{"compound": "TaNbW₂Mo₈", "space_group": "P1̄", "system": "ε_biax = +2.4% in the (100) plane, all other strains zero", "method": "r2SCAN", "lowest optical phonon at the zone centre (negative if imaginary) [cm⁻¹]": 112.1}
{"compound": "EuLaZn₃In", "space_group": "P3m1", "method": "PBEsol", "lowest optical phonon at the zone centre (negative if imaginary) [cm⁻¹]": 38.71}
{"compound": "Ru₂Al₃", "space_group": "I4/mmm", "method": "PBEsol", "lowest optical phonon at the zone centre (negative if imaginary) [cm⁻¹]": 145.6}
{"compound": "B₃AlP₃As", "space_group": "Amm2", "method": "r2SCAN", "lowest optical phonon at the zone centre (negative if imaginary) [cm⁻¹]": 85.50}
{"compound": "La₂Fe₂Al₂C", "space_group": "C2/m", "system": "biaxial ε∥ = +1.6%, (001) plane", "method": "SevenNet-l3i5 (machine-learned potential)", "lowest optical phonon at the zone centre (negative if imaginary) [cm⁻¹]": 87.77}
{"compound": "In₃SbP₂As₂", "space_group": "Amm2", "system": "at the lattice parameters of In₃GaP₂As₂", "method": "r2SCAN", "lowest optical phonon at the zone centre (negative if imaginary) [cm⁻¹]": -50.34}
{"compound": "Ga₂Al₃PSb₄", "space_group": "R3m", "system": "+4.5% [0001]/[112̄0] shear strain", "method": "r2SCAN", "lowest optical phonon at the zone centre (negative if imaginary) [cm⁻¹]": 37.72}
{"compound": "B1 PbSe", "system": "uniaxial ε_[111] = -3.6%, ε⊥ = 0", "method": "PBEsol", "lowest optical phonon at the zone centre (negative if imaginary) [cm⁻¹]": 64.81}
{"compound": "TaCo₂B₂", "space_group": "I4/mmm", "system": "ε_biax = -2.25% in the (110) plane, all other strains zero", "method": "r2SCAN", "lowest optical phonon at the zone centre (negative if imaginary) [cm⁻¹]": 170.6}
{"compound": "ZrHfZn₄", "space_group": "F4̄3m", "system": "at the lattice parameters of ZrTiZn₄", "method": "HSE06", "lowest optical phonon at the zone centre (negative if imaginary) [cm⁻¹]": 106.5}
{"compound": "LaIrCo2", "space_group": "R-3m", "system": "on the lattice of LaFeCo2", "method": "SevenNet-0 (machine-learned potential)", "lowest optical phonon at the zone centre (negative if imaginary) [cm⁻¹]": 51.84}
{"compound": "FeSi2", "space_group": "P4/mmm", "system": "-1.6% biaxial strain in the (001) plane", "method": "HSE06", "lowest optical phonon at the zone centre (negative if imaginary) [cm⁻¹]": 239.8}